Relaxed structures from a DFT study of La on Al's site in InAl3P4 (P-43m)

They can include metastable forms and reference structures, such as a clean host or a free molecule. Learned potentials proposed many of the starting structures, and made any amorphous part.

A periodic cell (Al35In12LaP48, charge +1, atomic moments summing to 0.5 μB), relaxed in r2SCAN with forces of up to 0.10 eV/Å left:
96
Lattice="5.5794 11.1589 5.5794 5.5794 5.5794 -11.1589 -5.5794 11.1589 -5.5794" pbc="T T T"
P 4.084 12.604 -12.593
P 1.448 15.283 -12.627
P 1.845 21.216 -12.332
In 5.563 11.156 -11.151
Al 2.771 13.946 -11.15
In -0.002 16.639 -11.09
Al 2.927 19.531 -11.079
P 4.001 9.758 -9.768
P 1.419 12.637 -9.708
P 7.027 12.619 -9.705
P -1.504 15.243 -9.656
P 4.119 15.281 -9.717
P 1.449 18.213 -9.744
P 7.035 18.178 -9.693
P 7.038 23.778 -9.688
P 4.19 20.887 -9.638
Al -2.784 11.156 -8.372
Al 2.73 11.171 -8.398
Al -0.004 13.942 -8.357
Al 5.573 13.952 -8.375
Al 2.783 16.731 -8.393
Al 8.353 22.3 -8.361
Al 5.564 25.098 -8.368
Al 5.6 19.503 -8.342
Al 2.787 22.312 -8.346
La 5.569 8.359 -7.898
P -1.447 12.611 -7.052
P 4.097 12.612 -7.064
P 1.451 15.291 -7.051
P 4.102 18.184 -7.054
P 1.43 9.696 -7.037
P 7.026 15.273 -7.039
P 9.686 18.187 -7.033
P 1.443 20.852 -7.041
P 7.014 20.855 -7.031
P 4.108 23.782 -7.026
P 3.708 6.674 -6.745
In -0.019 11.155 -5.575
Al -2.764 13.941 -5.599
Al 2.77 13.947 -5.591
Al 8.377 13.958 -5.594
In 5.553 16.722 -5.597
In 0.01 16.752 -5.591
Al 2.789 19.521 -5.588
Al 8.329 19.515 -5.596
In 5.566 22.316 -5.58
Al 2.63 8.353 -5.49
In 5.556 11.264 -5.522
P 4.127 9.672 -4.175
P -4.018 12.552 -4.184
P -1.438 9.669 -4.122
P 1.453 12.603 -4.133
P 7.056 12.656 -4.08
P -1.439 15.284 -4.137
P 4.101 15.27 -4.137
P 9.694 15.281 -4.123
P 1.468 18.193 -4.131
P 7.004 18.175 -4.129
P 4.117 20.856 -4.132
P 1.369 6.998 -4.043
Al 2.763 5.567 -2.758
Al 5.574 8.362 -2.797
Al -2.757 11.125 -2.813
Al 2.768 11.124 -2.814
Al 0.008 13.948 -2.797
Al 5.504 13.913 -2.782
Al 8.208 16.595 -2.829
Al 2.78 16.725 -2.793
Al -2.652 16.861 -2.846
Al 5.556 19.513 -2.792
Al 0.055 19.573 -2.81
Al -0.046 8.356 -2.738
P 4.115 7.04 -1.468
P 1.447 9.69 -1.458
P -1.452 12.611 -1.468
P 4.071 12.575 -1.464
P 1.449 15.276 -1.454
P 4.106 18.184 -1.46
P -1.375 18.273 -1.456
P 1.437 4.108 -1.436
P 6.927 15.198 -1.422
P 1.476 20.876 -1.445
In -0.003 0.006 -0.003
Al 2.786 8.367 -0.002
In 0.006 11.157 -0.001
In 5.566 11.157 -0.01
Al 2.77 13.932 0.003
Al 8.335 13.922 0.012
In 5.532 16.726 0.017
In 0.016 16.752 0
Al 2.788 19.518 0.005
P 4.127 9.695 1.447
P 7.015 12.594 1.467
P 4.097 15.258 1.469
Al 2.793 11.14 2.789
Al 5.566 13.937 2.797

A periodic cell (Al17In6LaP24, charge +1, atomic moments summing to 0.5 μB), relaxed in r2SCAN with forces of up to 0.14 eV/Å left:
48
Lattice="-5.5794 -5.5794 5.5794 -5.5794 5.5794 5.5794 -5.5794 0 -11.1589" pbc="T T T"
P -7.016 -1.419 -9.72
P -7.329 1.11 -6.665
Al -8.362 -2.775 -5.54
In -5.486 -0.081 -5.468
Al -8.46 2.805 -5.463
P -9.664 -4.129 -4.126
P -7.032 -1.465 -4.063
P -9.761 1.474 -4.03
Al -5.581 -2.777 -2.753
La -11.726 -2.643 -2.773
Al -8.318 0.046 -2.753
Al -2.778 0.029 -2.801
Al -11.2 2.843 -2.748
P -15.216 -1.432 -1.491
P -4.109 -1.414 -1.473
P -6.989 1.51 -1.451
P -9.684 4.144 -1.466
P -7.042 -4.099 -1.445
P -9.601 -1.368 -1.397
P -12.624 1.488 -1.438
Al -8.332 -2.741 0.016
In -16.686 0.03 -0.01
In -5.542 0.037 -0.012
In -11.116 0.054 0.011
Al -8.343 2.827 -0.013
P -12.613 -1.421 1.423
P -7.018 4.18 1.429
P -9.675 -4.078 1.457
P -7.028 -1.37 1.454
P -9.699 1.533 1.451
P -4.063 1.504 1.462
Al -11.176 -2.759 2.737
Al -5.551 2.87 2.737
Al -5.659 -2.737 2.784
Al -2.855 -0.082 2.786
Al -13.93 0.028 2.787
Al -8.361 0.08 2.755
P -9.749 -1.38 4.021
P -7.034 -4.11 4.125
P -4.168 -1.502 4.136
P -7.018 1.567 4.051
Al -8.474 -2.763 5.432
In -11.157 0.04 5.55
In -5.49 0.154 5.456
Al -8.351 2.853 5.553
P -7.428 -0.97 6.584
P -9.781 1.59 6.986
Al -8.49 0.204 8.356

A periodic cell (Al17In6LaP24), relaxed in r2SCAN:
48
Lattice="-5.5794 -5.5794 5.5794 -5.5794 5.5794 5.5794 -5.5794 0 -11.1589" pbc="T T T"
P -7.041 -1.452 -9.68
P -9.752 -1.52 -6.984
P -7.258 1.233 -6.842
Al -8.297 -2.818 -5.614
In -5.565 -0.062 -5.533
Al -8.448 2.755 -5.54
P -9.47 -4.348 -4.31
P -7.033 -1.489 -4.082
P -9.736 1.439 -4.073
La -11.16 -2.735 -2.796
Al -2.793 -0.012 -2.783
Al -8.283 0.066 -2.769
Al -11.158 2.793 -2.781
Al -5.577 -2.791 -2.748
P -12.585 1.44 -1.494
P -6.976 1.516 -1.457
P -9.682 4.116 -1.455
P -7.034 -4.141 -1.449
P -4.131 -1.444 -1.436
P -9.435 -1.251 -1.236
In -11.154 0.044 0.039
In -5.597 0.001 0.008
Al -8.355 2.794 0.005
Al -8.281 -2.79 0.071
P -9.68 -4.141 1.443
P -12.579 -1.517 1.405
P -7.03 4.141 1.448
P -7.014 -1.429 1.521
P -4.124 1.444 1.461
P -9.71 1.498 1.477
Al -11.127 -2.791 2.744
Al -5.627 -2.791 2.839
Al -13.864 -0.081 2.779
Al -2.877 -0.078 2.816
Al -8.373 0.039 2.791
Al -5.582 2.797 2.757
P -9.738 -1.428 4.056
P -7.041 1.511 4.1
P -4.12 4.098 4.09
P -7.065 -4.139 4.152
Al -8.468 -2.778 5.513
In -5.59 0.058 5.535
In -5.588 5.519 5.538
In -11.145 -0.001 5.577
Al -8.378 2.805 5.592
P -7.316 -1.228 6.812
P -9.775 1.524 7.037
Al -8.465 0.081 8.353

A periodic cell (Al17In6LaP24, charge +1, net moment 1 μB), relaxed in HSE06:
48
Lattice="-5.5794 -5.5794 5.5794 -5.5794 5.5794 5.5794 -5.5794 0 -11.1589" pbc="T T T"
P -9.74 -1.532 -6.951
P -7.128 1.319 -6.964
P -9.687 4.059 -7.047
Al -8.202 -2.793 -5.67
Al -8.379 2.721 -5.561
In -5.571 -0.042 -5.545
P -9.238 -4.635 -4.535
P -7.023 -1.493 -4.078
P -9.688 1.407 -4.095
P -12.639 4.077 -4.069
La -10.922 -2.886 -3.095
Al -2.791 -0.048 -2.757
Al -5.51 2.728 -2.782
Al -11.11 2.765 -2.801
Al -8.283 0.04 -2.734
P -12.531 1.391 -1.501
P -7.034 -4.16 -1.436
P -4.132 -1.478 -1.416
P -6.973 1.48 -1.415
P -9.693 4.09 -1.435
P -9.493 -1.343 -1.282
In -5.596 -0.041 0.031
Al -8.358 2.767 0.03
Al -8.295 -2.815 0.088
In -11.128 -0.014 0.05
P -12.522 -1.587 1.424
P -9.666 -4.184 1.465
P -7.013 -1.464 1.535
P -4.137 1.401 1.483
P -9.699 1.453 1.489
P -7.031 4.105 1.478
Al -5.609 -2.813 2.85
Al -2.855 -0.073 2.844
Al -8.37 -0.004 2.817
Al -5.592 2.748 2.779
Al -11.143 2.758 2.832
Al -13.776 -0.196 2.851
P -9.725 -1.454 4.109
P -7.045 1.463 4.14
P -7.067 -4.145 4.172
In -5.682 5.429 5.512
Al -8.467 -2.81 5.57
In -11.159 -0.036 5.605
In -5.601 0.027 5.58
Al -8.393 2.762 5.612
P -7.278 -1.3 6.912
P -9.773 1.476 7.057
Al -8.459 0.054 8.388

A periodic cell (Al17In6LaP24), relaxed in HSE06:
48
Lattice="-5.5794 -5.5794 5.5794 -5.5794 5.5794 5.5794 -5.5794 0 -11.1589" pbc="T T T"
P -9.748 -1.526 -6.982
P -7.267 1.221 -6.843
Al -8.295 -2.825 -5.611
In -5.563 -0.066 -5.538
Al -8.451 2.751 -5.539
P -9.492 -4.336 -4.295
P -7.031 -1.487 -4.085
P -9.742 1.432 -4.076
La -11.179 -2.727 -2.775
Al -2.791 -0.017 -2.791
Al -8.271 0.076 -2.772
Al -11.164 2.793 -2.788
Al -5.577 -2.79 -2.75
P -7.03 -4.143 -1.451
P -12.584 1.433 -1.498
P -6.961 1.52 -1.454
P -9.692 4.119 -1.471
P -4.128 -1.447 -1.442
P -9.423 -1.24 -1.235
In -5.589 -0.004 0.002
In -11.144 0.053 0.045
Al -8.358 2.801 -0.011
Al -8.271 -2.788 0.07
P -9.674 -4.144 1.434
P -12.575 -1.52 1.399
P -7.03 4.135 1.439
P -1.467 -1.456 1.467
P -7.002 -1.428 1.519
P -4.129 1.438 1.453
P -9.697 1.508 1.48
Al -11.119 -2.791 2.737
Al -5.584 2.793 2.75
Al -5.625 -2.794 2.84
Al -13.862 -0.08 2.772
Al -2.882 -0.086 2.806
Al -8.369 0.034 2.789
P -7.068 -4.145 4.144
P -9.736 -1.43 4.056
P -7.042 1.51 4.098
P -4.125 4.093 4.087
Al -8.469 -2.788 5.508
In -5.59 0.054 5.526
In -5.591 5.521 5.538
In -11.146 -0.005 5.573
Al -8.379 2.801 5.59
P -7.316 -1.233 6.802
P -9.778 1.52 7.033
Al -8.467 0.076 8.348

A periodic cell (Al17In6LaP24, charge -1, net moment 1 μB), relaxed in HSE06:
48
Lattice="-5.5794 -5.5794 5.5794 -5.5794 5.5794 5.5794 -5.5794 0 -11.1589" pbc="T T T"
P -7.024 -1.449 -9.7
P -7.337 1.136 -6.736
Al -8.303 -2.818 -5.571
In -5.523 -0.086 -5.522
Al -8.465 2.759 -5.509
P -9.524 -4.222 -4.169
P -7.007 -1.493 -4.072
P -9.75 1.438 -4.042
La -11.479 -2.735 -2.773
Al -8.281 0.034 -2.767
Al -2.772 -0.018 -2.804
Al -11.184 2.79 -2.768
P -4.103 -1.456 -1.452
P -12.593 1.435 -1.461
P -6.966 1.498 -1.458
P -9.677 4.114 -1.481
P -7.003 -4.146 -1.44
P -9.477 -1.367 -1.349
Al -8.268 -2.781 0.048
In -16.697 0.014 0.024
In -11.108 -0.015 -0.01
In -5.558 0.001 -0.005
Al -8.344 2.8 -0.017
P -9.66 -4.132 1.438
P -12.583 -1.505 1.4
P -9.697 1.488 1.446
P -7.01 4.136 1.425
P -7.002 -1.412 1.498
P -4.099 1.447 1.46
Al -11.135 -2.79 2.731
Al -5.64 -2.794 2.824
Al -13.855 -0.057 2.778
Al -2.869 -0.105 2.807
Al -8.363 0.041 2.775
Al -11.139 2.775 2.826
Al -5.563 2.806 2.752
P -9.73 -1.445 4.034
P -7.049 -4.161 4.139
P -7.024 1.513 4.08
P -4.172 -1.549 4.169
Al -8.446 -2.801 5.489
In -5.545 0.073 5.515
In -11.109 -0.006 5.566
Al -8.35 2.792 5.588
P -7.38 -1.131 6.708
P -9.775 1.542 7.031
Al -8.458 0.111 8.354
P -9.69 -1.461 9.684

A periodic cell (Al17In6LaP24, charge +1, net moment 1 μB), relaxed in HSE06 with forces of up to 0.23 eV/Å left:
48
Lattice="-5.5794 -5.5794 5.5794 -5.5794 5.5794 5.5794 -5.5794 0 -11.1589" pbc="T T T"
P -7.211 1.291 -6.952
Al -8.343 -2.854 -5.602
In -5.584 -0.054 -5.598
Al -8.464 2.722 -5.58
P -9.62 -4.227 -4.194
P -7.03 -1.5 -4.124
P -9.76 1.404 -4.095
Al -5.583 -2.792 -2.756
Al -2.797 -0.034 -2.807
Al -8.225 0.101 -2.844
Al -11.18 2.778 -2.798
La -11.124 -2.45 -2.618
P -7.04 -4.159 -1.475
P -4.128 -1.465 -1.456
P -12.611 1.405 -1.511
P -6.96 1.51 -1.452
P -9.706 4.099 -1.487
P -9.235 -1.075 -1.044
In -5.573 -0.015 -0.002
Al -8.363 2.804 -0.028
Al -8.222 -2.865 0.119
In -11.215 0.085 0.101
P -9.704 -4.164 1.423
P -12.627 -1.532 1.399
P -7.039 4.119 1.43
P -6.988 -1.426 1.524
P -4.134 1.432 1.45
P -9.681 1.501 1.476
Al -11.131 -2.788 2.722
Al -5.613 -2.819 2.835
Al -13.929 -0.056 2.753
Al -2.862 -0.083 2.775
Al -8.367 0.018 2.799
Al -5.59 2.783 2.751
P -9.741 -1.449 4.046
P -7.072 -4.166 4.119
P -4.148 -1.532 4.146
P -7.042 1.486 4.106
P -4.156 4.097 4.107
Al -8.475 -2.836 5.484
In -5.597 -0.002 5.512
In -11.152 -0.027 5.56
Al -8.383 2.781 5.583
In -5.607 5.55 5.572
P -7.314 -1.31 6.807
P -9.776 1.493 7.016
P -7.053 4.1 7.032
Al -8.49 0.031 8.334

A periodic cell (Al17In6LaP24, charge +2, net moment 2 μB), relaxed in HSE06:
48
Lattice="-5.5794 -5.5794 5.5794 -5.5794 5.5794 5.5794 -5.5794 0 -11.1589" pbc="T T T"
P -7.395 1.012 -6.639
In -11.069 0.052 -5.666
Al -8.369 -2.842 -5.537
In -5.407 -0.097 -5.521
Al -8.492 2.784 -5.442
P -9.699 -4.123 -4.073
P -7.035 -1.464 -4.116
P -12.587 4.109 -4.139
P -9.766 1.418 -4.025
Al -2.758 -0.026 -2.804
Al -8.273 0.054 -2.764
Al -11.205 2.793 -2.744
La -11.634 -2.601 -2.584
P -7.017 -4.12 -1.487
P -15.243 -1.48 -1.465
P -4.091 -1.452 -1.464
P -6.944 1.489 -1.453
P -9.651 4.086 -1.5
P -9.499 -1.353 -1.36
P -12.616 1.426 -1.432
Al -8.274 -2.79 0.024
In -16.691 0.007 0.022
In -11.093 0.034 0.027
In -5.538 -0.012 -0.012
Al -8.317 2.787 -0.024
P -12.589 -1.467 1.404
P -9.668 1.501 1.449
P -7.001 4.123 1.434
P -9.642 -4.116 1.451
P -6.997 -1.416 1.468
P -4.073 1.45 1.473
Al -11.144 -2.791 2.73
Al -5.65 -2.802 2.793
Al -2.884 -0.165 2.752
Al -13.918 0 2.758
Al -8.352 0.025 2.758
Al -11.116 2.793 2.803
Al -5.553 2.801 2.758
P -9.732 -1.423 4.027
P -7.026 -4.171 4.128
P -4.163 -1.574 4.146
P -7.029 1.487 4.094
Al -8.478 -2.845 5.432
In -11.15 -0.006 5.536
Al -8.352 2.801 5.572
P -7.433 -1.083 6.633
P -9.772 1.523 6.989
Al -8.502 0.14 8.388

A periodic cell (Al17In6LaP24, charge -2), relaxed in HSE06:
48
Lattice="-5.5794 -5.5794 5.5794 -5.5794 5.5794 5.5794 -5.5794 0 -11.1589" pbc="T T T"
P -7.361 1.115 -6.699
Al -8.303 -2.809 -5.562
In -11.111 -5.514 -5.514
In -5.508 -0.09 -5.522
Al -8.47 2.774 -5.506
P -9.518 -4.178 -4.125
P -6.999 -1.491 -4.069
P -12.599 4.13 -4.126
P -9.748 1.443 -4.031
La -11.588 -2.749 -2.794
Al -8.288 0.012 -2.763
Al -2.768 -0.02 -2.819
Al -11.194 2.787 -2.768
P -4.093 -1.459 -1.455
P -6.972 1.489 -1.46
P -9.675 4.114 -1.491
P -6.989 -4.143 -1.434
P -9.501 -1.426 -1.395
P -12.591 1.439 -1.445
Al -8.262 -2.77 0.044
In -11.102 -0.062 -0.041
In -5.548 0.007 -0.008
Al -8.342 2.803 -0.019
P -9.655 -4.123 1.437
P -12.585 -1.505 1.406
P -9.707 1.477 1.426
P -7.004 4.134 1.416
P -6.999 -1.402 1.494
P -4.09 1.449 1.465
Al -11.138 -2.786 2.737
Al -5.645 -2.799 2.819
Al -13.845 -0.052 2.782
Al -2.855 -0.105 2.808
Al -8.369 0.045 2.767
Al -11.13 2.775 2.823
Al -5.558 2.805 2.756
P -9.721 -1.457 4.034
P -7.045 -4.171 4.128
P -7.025 1.508 4.075
P -4.175 -1.554 4.165
Al -8.422 -2.82 5.492
In -5.531 0.082 5.517
In -11.09 -0.006 5.563
Al -8.341 2.777 5.591
P -7.407 -1.091 6.677
P -9.773 1.546 7.039
Al -8.448 0.123 8.368
P -9.7 -1.443 9.698

A periodic cell (Al17In6LaP24, charge +1, net moment 1 μB), relaxed in DD-RSH-CAM:
48
Lattice="-5.5794 -5.5794 5.5794 -5.5794 5.5794 5.5794 -5.5794 0 -11.1589" pbc="T T T"
P -7.133 1.319 -6.963
P -9.684 4.063 -7.044
P -9.739 -1.537 -6.95
Al -8.199 -2.793 -5.667
Al -8.378 2.724 -5.557
In -5.566 -0.042 -5.545
P -9.229 -4.635 -4.53
P -7.021 -1.494 -4.076
P -9.683 1.41 -4.092
P -12.642 4.074 -4.063
La -10.941 -2.89 -3.115
Al -2.789 -0.048 -2.755
Al -5.508 2.726 -2.782
Al -11.107 2.766 -2.801
Al -8.283 0.037 -2.734
P -12.53 1.396 -1.502
P -7.032 -4.158 -1.439
P -4.129 -1.481 -1.418
P -6.976 1.481 -1.418
P -9.688 4.087 -1.438
P -9.494 -1.361 -1.298
In -11.125 -0.023 0.043
In -5.596 -0.042 0.031
Al -8.357 2.767 0.03
Al -8.294 -2.817 0.085
P -12.52 -1.592 1.429
P -9.66 -4.182 1.469
P -7.018 -1.466 1.537
P -4.136 1.403 1.487
P -9.697 1.451 1.486
P -7.033 4.102 1.482
Al -2.858 -0.075 2.847
Al -8.37 -0.002 2.816
Al -11.14 2.756 2.829
Al -5.591 2.751 2.782
Al -5.611 -2.811 2.851
Al -13.771 -0.197 2.852
P -9.723 -1.456 4.105
P -7.049 1.468 4.139
P -7.069 -4.141 4.173
In -5.684 5.433 5.519
Al -8.472 -2.81 5.569
In -11.158 -0.038 5.605
In -5.598 0.031 5.58
Al -8.394 2.764 5.614
P -7.293 -1.289 6.908
P -9.774 1.482 7.061
Al -8.463 0.064 8.394

A periodic cell (Al17In6LaP24), relaxed in DD-RSH-CAM with forces of up to 0.18 eV/Å left:
48
Lattice="-5.5794 -5.5794 5.5794 -5.5794 5.5794 5.5794 -5.5794 0 -11.1589" pbc="T T T"
P -9.742 -1.531 -6.987
P -7.262 1.233 -6.855
Al -8.296 -2.826 -5.609
In -5.563 -0.065 -5.539
Al -8.449 2.751 -5.541
P -9.499 -4.324 -4.284
P -7.031 -1.494 -4.08
P -9.739 1.437 -4.073
La -11.178 -2.727 -2.775
Al -2.79 -0.019 -2.79
Al -8.27 0.076 -2.776
Al -11.163 2.795 -2.788
Al -5.576 -2.791 -2.744
P -7.035 -4.142 -1.453
P -12.586 1.439 -1.502
P -6.964 1.525 -1.461
P -9.688 4.117 -1.472
P -4.127 -1.447 -1.44
P -9.426 -1.246 -1.248
In -5.594 -0.002 0.004
In -11.148 0.05 0.043
Al -8.36 2.798 -0.01
Al -8.274 -2.786 0.066
P -9.667 -4.144 1.434
P -12.578 -1.523 1.405
P -7.032 4.137 1.435
P -1.471 -1.459 1.469
P -7.008 -1.433 1.524
P -4.126 1.441 1.456
P -9.7 1.509 1.481
Al -11.117 -2.794 2.733
Al -5.587 2.794 2.746
Al -5.627 -2.794 2.843
Al -13.866 -0.077 2.77
Al -2.88 -0.084 2.806
Al -8.37 0.036 2.789
P -7.073 -4.143 4.144
P -9.731 -1.437 4.05
P -7.041 1.511 4.096
P -4.124 4.085 4.083
Al -8.466 -2.787 5.511
In -5.587 0.051 5.528
In -5.592 5.521 5.538
In -11.139 -0.002 5.571
Al -8.379 2.799 5.589
P -7.312 -1.242 6.816
P -9.773 1.525 7.041
Al -8.467 0.074 8.352

A periodic cell (Al17In6LaP24, charge -1, net moment 1 μB), relaxed in DD-RSH-CAM:
48
Lattice="-5.5794 -5.5794 5.5794 -5.5794 5.5794 5.5794 -5.5794 0 -11.1589" pbc="T T T"
P -7.026 -1.45 -9.698
P -7.343 1.135 -6.736
Al -8.302 -2.819 -5.57
In -5.52 -0.086 -5.523
Al -8.467 2.76 -5.509
P -9.522 -4.217 -4.163
P -7.008 -1.494 -4.071
P -9.747 1.441 -4.038
La -11.482 -2.733 -2.772
Al -8.278 0.035 -2.768
Al -2.773 -0.019 -2.804
Al -11.185 2.789 -2.768
P -4.1 -1.46 -1.455
P -12.595 1.436 -1.463
P -6.967 1.501 -1.46
P -9.674 4.112 -1.485
P -7.004 -4.144 -1.441
P -9.472 -1.371 -1.354
Al -8.267 -2.78 0.048
In -16.696 0.016 0.025
In -11.107 -0.016 -0.011
In -5.558 0 -0.005
Al -8.344 2.801 -0.017
P -9.656 -4.129 1.44
P -12.585 -1.508 1.4
P -9.696 1.49 1.448
P -7.013 4.135 1.427
P -7.004 -1.413 1.502
P -4.098 1.449 1.462
Al -11.136 -2.789 2.73
Al -5.642 -2.794 2.825
Al -13.853 -0.057 2.778
Al -2.871 -0.106 2.806
Al -8.364 0.041 2.775
Al -11.14 2.776 2.826
Al -5.565 2.806 2.752
P -9.727 -1.448 4.031
P -7.052 -4.161 4.137
P -7.026 1.514 4.079
P -4.169 -1.554 4.166
Al -8.447 -2.802 5.488
In -5.542 0.074 5.514
In -11.107 -0.008 5.566
Al -8.349 2.792 5.588
P -7.385 -1.13 6.706
P -9.773 1.545 7.034
Al -8.46 0.112 8.355
P -9.69 -1.464 9.682

A periodic cell (Al17In6LaP24, charge +1, net moment 1 μB), relaxed in DD-RSH-CAM with forces of up to 0.21 eV/Å left:
48
Lattice="-5.5794 -5.5794 5.5794 -5.5794 5.5794 5.5794 -5.5794 0 -11.1589" pbc="T T T"
P -7.216 1.291 -6.953
Al -8.34 -2.854 -5.602
In -5.583 -0.054 -5.599
Al -8.466 2.722 -5.58
P -9.615 -4.226 -4.193
P -7.032 -1.501 -4.121
P -9.758 1.406 -4.092
Al -5.584 -2.793 -2.757
Al -2.798 -0.035 -2.807
Al -8.224 0.102 -2.842
Al -11.18 2.778 -2.798
La -11.124 -2.446 -2.619
P -7.042 -4.158 -1.475
P -4.126 -1.468 -1.459
P -12.614 1.407 -1.514
P -6.959 1.514 -1.454
P -9.703 4.097 -1.49
P -9.227 -1.074 -1.041
In -5.575 -0.017 -0.003
Al -8.363 2.804 -0.029
Al -8.22 -2.864 0.121
In -11.216 0.085 0.1
P -9.701 -4.163 1.425
P -12.63 -1.536 1.4
P -7.042 4.117 1.433
P -6.988 -1.428 1.53
P -4.133 1.433 1.451
P -9.678 1.504 1.477
Al -11.13 -2.787 2.72
Al -5.612 -2.82 2.837
Al -13.927 -0.058 2.754
Al -2.865 -0.085 2.775
Al -8.366 0.019 2.799
Al -5.59 2.782 2.751
P -9.739 -1.45 4.042
P -7.075 -4.165 4.117
P -4.144 -1.536 4.145
P -7.045 1.488 4.105
P -4.155 4.095 4.105
Al -8.479 -2.838 5.481
In -5.594 -0.001 5.511
In -11.152 -0.028 5.56
Al -8.383 2.782 5.584
In -5.608 5.55 5.572
P -7.324 -1.308 6.802
P -9.775 1.495 7.018
P -7.055 4.098 7.035
Al -8.492 0.032 8.335

A periodic cell (Al17In6LaP24, charge +2, net moment 2 μB), relaxed in DD-RSH-CAM:
48
Lattice="-5.5794 -5.5794 5.5794 -5.5794 5.5794 5.5794 -5.5794 0 -11.1589" pbc="T T T"
P -7.402 1.01 -6.638
In -11.065 0.051 -5.666
Al -8.369 -2.843 -5.536
In -5.406 -0.098 -5.523
Al -8.494 2.784 -5.442
P -9.698 -4.119 -4.067
P -7.037 -1.467 -4.112
P -12.588 4.107 -4.138
P -9.765 1.421 -4.021
Al -2.759 -0.026 -2.803
Al -8.272 0.055 -2.764
Al -11.207 2.793 -2.743
La -11.639 -2.599 -2.582
P -7.019 -4.118 -1.489
P -15.24 -1.482 -1.469
P -4.088 -1.456 -1.466
P -6.944 1.492 -1.455
P -9.648 4.083 -1.504
P -9.495 -1.356 -1.363
P -12.619 1.427 -1.433
Al -8.273 -2.791 0.024
In -16.689 0.008 0.022
In -11.093 0.034 0.026
In -5.538 -0.012 -0.012
Al -8.317 2.787 -0.026
P -12.592 -1.469 1.404
P -7.004 4.121 1.436
P -9.639 -4.114 1.454
P -7 -1.418 1.471
P -9.665 1.505 1.451
P -4.069 1.452 1.475
Al -11.144 -2.79 2.728
Al -5.652 -2.802 2.794
Al -2.884 -0.165 2.752
Al -13.918 -0.001 2.757
Al -8.352 0.026 2.759
Al -11.115 2.793 2.804
Al -5.552 2.801 2.758
P -9.73 -1.426 4.022
P -7.029 -4.17 4.127
P -4.16 -1.58 4.143
P -7.031 1.489 4.092
Al -8.478 -2.844 5.431
In -11.147 -0.007 5.536
Al -8.351 2.801 5.573
P -7.438 -1.082 6.631
P -9.771 1.527 6.993
Al -8.502 0.14 8.387

A periodic cell (Al17In6LaP24, charge -2), relaxed in DD-RSH-CAM:
48
Lattice="-5.5794 -5.5794 5.5794 -5.5794 5.5794 5.5794 -5.5794 0 -11.1589" pbc="T T T"
P -7.368 1.114 -6.698
Al -8.301 -2.81 -5.561
In -11.109 -5.51 -5.512
In -5.505 -0.089 -5.523
Al -8.472 2.774 -5.505
P -9.515 -4.172 -4.118
P -7 -1.491 -4.068
P -12.601 4.128 -4.125
P -9.746 1.445 -4.027
La -11.594 -2.747 -2.793
Al -8.285 0.012 -2.762
Al -2.769 -0.021 -2.82
Al -11.194 2.787 -2.768
P -4.09 -1.463 -1.458
P -6.973 1.492 -1.461
P -9.672 4.112 -1.497
P -6.99 -4.141 -1.434
P -9.496 -1.431 -1.401
P -12.593 1.44 -1.446
Al -8.26 -2.768 0.044
In -11.1 -0.064 -0.043
In -5.548 0.005 -0.009
Al -8.344 2.804 -0.02
P -9.651 -4.119 1.439
P -12.587 -1.507 1.407
P -9.706 1.48 1.428
P -7.006 4.132 1.417
P -7.001 -1.402 1.498
P -4.089 1.45 1.468
Al -11.139 -2.786 2.735
Al -5.646 -2.799 2.82
Al -13.843 -0.052 2.781
Al -2.856 -0.107 2.807
Al -8.37 0.045 2.767
Al -11.131 2.776 2.823
Al -5.56 2.805 2.756
P -9.719 -1.461 4.031
P -7.048 -4.171 4.126
P -7.027 1.51 4.074
P -4.172 -1.559 4.163
Al -8.423 -2.822 5.491
In -5.528 0.083 5.516
In -11.088 -0.008 5.563
Al -8.341 2.776 5.591
P -7.413 -1.089 6.673
P -9.771 1.548 7.042
Al -8.449 0.123 8.37
P -9.7 -1.445 9.696

A periodic cell (Al17In6LaP24, charge +1, atomic moments summing to 0.5 μB), relaxed in r2SCAN with forces of up to 0.13 eV/Å left:
48
Lattice="-5.5794 -5.5794 5.5794 -5.5794 5.5794 5.5794 -5.5794 0 -11.1589" pbc="T T T"
Al -8.424 -0.072 -8.311
P -9.733 -1.532 -6.953
P -7.125 1.33 -6.967
Al -8.21 -2.803 -5.659
In -5.572 -0.038 -5.551
Al -8.378 2.719 -5.559
P -9.247 -4.615 -4.507
P -7.022 -1.495 -4.079
P -9.69 1.406 -4.091
P -12.633 4.076 -4.068
La -10.943 -2.885 -3.129
Al -2.79 -0.049 -2.756
Al -5.508 2.727 -2.788
Al -11.107 2.767 -2.796
Al -8.283 0.035 -2.735
P -12.531 1.396 -1.5
P -7.033 -4.164 -1.433
P -4.13 -1.482 -1.419
P -6.969 1.477 -1.421
P -9.686 4.09 -1.433
P -9.499 -1.355 -1.296
In -11.123 -0.018 0.046
In -5.593 -0.044 0.03
Al -8.354 2.761 0.028
Al -8.297 -2.816 0.082
P -12.52 -1.588 1.425
P -9.661 -4.185 1.463
P -7.016 -1.467 1.534
P -4.131 1.399 1.487
P -9.697 1.457 1.493
P -7.034 4.101 1.48
Al -13.779 -0.191 2.845
Al -8.371 -0.007 2.815
Al -5.592 2.745 2.777
Al -11.146 2.755 2.834
Al -5.613 -2.811 2.857
P -9.723 -1.458 4.11
P -7.051 1.464 4.137
P -4.107 4.05 4.106
P -7.064 -4.151 4.178
In -5.661 5.433 5.521
Al -8.466 -2.815 5.57
In -11.157 -0.038 5.61
In -5.599 0.027 5.577
Al -8.392 2.765 5.614
P -7.302 -1.276 6.902
P -9.777 1.486 7.061
Al -8.469 0.063 8.398
